Simulation summary

Compound	Space group	Theory	Remark	Energy of mixing from FePt2Ni and CoPt2Ni in the P4/mmm structure [meV/atom]
Fe2CoPt6Ni3	C2/m, #12	optB88-vdW	doubtful: it includes the strain energy of another functional's geometry	4.544